Computed values

We ran PBEsol on HSE06 geometries on a H–Y defect pair (H_{i}–Y_{Zr}) in zircon-type ZrSiO4 (charge -1, spin 1/2, about C1 symmetry, nucleus: H with 1 O at 0.98 Å and 1 Zr at 2.55 Å, part of the defect, 2.55 Å from the atom with the most spin) (remark: this charge is never the stable one) and found that its isotropic hyperfine constant a of the ¹H nucleus is 6.36 MHz, its ¹H dipolar hyperfine coupling T (A∥ = a_iso + 2T) is 3.22 MHz and its local spin population from Voronoi analysis is 0.015 electrons.
When a H–In defect pair (H_{i}–In_{Sn}) in rutile stannic oxide (space group P42/mnm, No. 136) (charge +1, spin 1/2, about C1 symmetry, nucleus: H with 1 O at 0.98 Å, part of the defect, 3.47 Å from the atom with the most spin) is calculated with DD-PBE0 on HSE06 geometries, the isotropic hyperfine constant a of the ¹H nucleus is 0.04 MHz, the ¹H dipolar hyperfine coupling T (A∥ = a_iso + 2T) is 1.64 MHz and the local spin population from Voronoi analysis is 0.000 electrons.
When a H–Zr defect pair (H_{i}–Zr_{Al}) in α-aluminum oxide (space group R-3c, No. 167) (charge +1, spin 1/2, about C1 symmetry, nucleus: H with 1 O at 1.59 Å and 1 Zr at 1.93 Å, part of the defect and with the most spin) is calculated with PBEsol on HSE06 geometries (remark: this charge is never the stable one), the isotropic hyperfine constant a of the ¹H nucleus is 914 MHz, the ¹H dipolar hyperfine coupling T (A∥ = a_iso + 2T) is 12.4 MHz and the local spin population from Voronoi analysis is 0.489 electrons.
When Al on Ti's site next to interstitial H in tetragonal SrTiO3 (space group I4/mcm) (charge +1, spin 1/2, about C1 symmetry, nucleus: H with 1 O at 0.97 Å and 2 Sr at 2.44 to 2.46 Å, part of the defect, 2.55 Å from the atom with the most spin) is calculated with r2SCAN on HSE06 geometries (remark: some of the distortion may be the host's own), the isotropic hyperfine constant a of the ¹H nucleus is 0.60 MHz, the ¹H dipolar hyperfine coupling T (A∥ = a_iso + 2T) is 4.22 MHz and the local spin population from Voronoi analysis is -0.004 electrons.